Crystal & System & Theory & Remark & Defect level (+4/+3) above E$_V$ of a-InGaZnO$_4$ [eV] \\
\hline
O vacancy next to 2 N incorporated in place of 2 O near the interface of an amorphous SiO$_2$ film on amorphous InGaZnO$_4$ in model 2 & at a depth of 3.2 Å in amorphous InGaZnO$_4$ from interface 1 & HSE06 & one site in one model; one charge is only metastable; the glass itself may hold the carrier; the defect moves or rebonds away from this site; includes a wider rearrangement of the stack; an unsure charge correction; this method missed its lab check & 2.74 \\